Q: What does r²SCAN+D3(BJ) give for Au3Ca6Pd2Sb in Immm, #71?
A: The ΔE_f is -0.8 eV per atom.

Task: estimate the r2SCAN result for B4TaTi in P6/mmm, #191.
Answer: volume 9 A^3/atom